Computed values

We ran r2SCAN on TaMnRu2 (Fm-3m) and found that its average volume per atom is 14.8 A^3/atom.